Simulation summary

compound	space group	case	functional	density of states within about 0.4 eV of the Fermi level [states/eV per atom]
Hf4NbMoN6	Amm2, No. 38	-	DFT-r2SCAN	0.302
Ca2Pt7GaSi3	I-4m2, No. 119	Bi at the Si position (5-fold site), site fraction 1/6	optB88-vdW	0.339